First-principles data

| formula | symmetry | case | theory | remark | result |
|---|---|---|---|---|---|
| BiNa2Cs | #164 | - | PET-OMAD-S (machine-learned potential) | - | volume 38.1 Å³ per atom |
| Ni2Y5Te | #69 | neutral O in an interstitial position, 32-atom cell, from the pure elements | HSE06 | doubtful: it includes the strain energy of another functional's geometry | formation energy -5.08 eV |
| L12 Mn3Ge | Pm-3m | Fe substituting for Mn, 1 in 24 | r²SCAN | - | density of states within about 0.4 eV of the Fermi level 0.738 states/eV per atom; spin polarisation near the Fermi level -31.86 %; net spin moment of the cell 73.39 μB; largest spin moment on one atom 3.244 μB |
| hexagonal NbB2 | - | - | HSE12s | - | density of states within about 0.4 eV of the Fermi level 0.293 states/eV per atom |